Calculated properties

According to r2SCAN+rVV10, a C atom (in C12H29N3Ta; bonded to N and 3 C) of the adsorbed product of the step O-H* + Ta(NtBu)(NEt2)3 → O-Ta(NtBu)(NEt2)2* + HNEt2 on surface-hydroxylated m-ZrO2(-111) (4.5 OH_br/nm²) (adsorbate coverage of 0.75 per nm²) (remark: the product may have lower forms) has a d_C-N of 1.49 Å, a d_min(C–C) of 1.53 Å, a longest C–C bond length of 1.54 Å and a z coordinate relative to the highest non-hydrogen atom of the slab without adsorbate of 2.1 Å.

According to r2SCAN+rVV10, a C atom (in C8H21N3Ta; bonded to N and 3 C) of the adsorbed product of the step N-Ta(NtBu)(NEt2)2* + NH3 → N-Ta(NtBu)(NH2)(NEt2)* + HNEt2 (earlier: Ta(NtBu)(NEt2)3 binds at N-H and loses NEt2 as HNEt2) on (0001) surface of β-Si3N4 with NH2 and NH coverages of 6.0 and 6.0 nm⁻² (adsorbate coverage of 0.67 per nm²) (remark: the product may have lower forms) has a d_C-N of 1.44 Å, a d_min(C–C) of 1.53 Å, a longest C–C bond length of 1.54 Å and a z coordinate relative to the highest non-hydrogen atom of the slab without adsorbate of 3.4 Å.

At the r2SCAN+rVV10 level, a C atom (in a molecule with no bond to the surface; bonded to 2 N) of intact adsorbed 1,3-dimethylimidazol-2-ylidene on α-cristobalite SiO2 (101) with a trimethylsiloxy grafting density of 2.4 nm⁻² and a surface OH density of 2.4 nm⁻² (adsorbate coverage of 0.61 per nm²) (remark: one of several forms of this termination) shows a d_C-N of 1.35 Å and a z coordinate relative to the highest non-hydrogen atom of the slab without adsorbate of -1.1 Å.